DFT results

SrNiMn2 (R3m); GGA-PBEsol (remark: not the ground state); longitudinal speed of sound in a polycrystal 4.086 km/s; transverse speed of sound in a polycrystal 2.225 km/s; elastic Debye temperature 274.6 K
InGaB₃As₅ (Cm, monoclinic); PET-MAD-S 1.6 (machine-learned potential); longitudinal speed of sound in a polycrystal 5.753 km/s; transverse speed of sound in a polycrystal 3.449 km/s; elastic Debye temperature 435.9 K
ordered Cs₀.₇₅Rb₀.₂₅O (C2, monoclinic); GGA-PBEsol; longitudinal speed of sound in a polycrystal 2.950 km/s; transverse speed of sound in a polycrystal 1.358 km/s; elastic Debye temperature 157.2 K
ordered Ba₀.₅Sr₀.₅Mg (P4/mmm, tetragonal); GGA-PBEsol; longitudinal speed of sound in a polycrystal 3.375 km/s; transverse speed of sound in a polycrystal 1.953 km/s; elastic Debye temperature 193.4 K
Mg2AuAs (Fm-3m); GGA-PBEsol; longitudinal speed of sound in a polycrystal 4.095 km/s; transverse speed of sound in a polycrystal 2.172 km/s; elastic Debye temperature 274.2 K
PbB₂Se₃S (C2, monoclinic); GGA-PBEsol; longitudinal speed of sound in a polycrystal 3.732 km/s; transverse speed of sound in a polycrystal 2.070 km/s; elastic Debye temperature 249.5 K
Pt₇Ag (Fm3̄m, cubic); GGA-PBEsol; longitudinal speed of sound in a polycrystal 4.311 km/s; transverse speed of sound in a polycrystal 2.017 km/s; elastic Debye temperature 273.2 K
CaAgLaGa (F4̄3m, cubic); PET-OMat-S (machine-learned potential); longitudinal speed of sound in a polycrystal 3.657 km/s; transverse speed of sound in a polycrystal 1.964 km/s; elastic Debye temperature 219.1 K
Rb₂NaCdF₆ (Fm3̄m, cubic); GGA-PBEsol; longitudinal speed of sound in a polycrystal 3.836 km/s; transverse speed of sound in a polycrystal 2.049 km/s; elastic Debye temperature 267.4 K
HfMoSi (Ima2, orthorhombic); GGA-PBEsol; longitudinal speed of sound in a polycrystal 5.705 km/s; transverse speed of sound in a polycrystal 3.236 km/s; elastic Debye temperature 424.8 K
K₄Au₄Se₃S (Pm, monoclinic); GGA-PBEsol; longitudinal speed of sound in a polycrystal 1.672 km/s; transverse speed of sound in a polycrystal 0.832 km/s; elastic Debye temperature 87.28 K
Ag₇AuSn₂Sb₂ (Fmm2, orthorhombic); GGA-PBEsol; longitudinal speed of sound in a polycrystal 3.345 km/s; transverse speed of sound in a polycrystal 1.245 km/s; elastic Debye temperature 154.9 K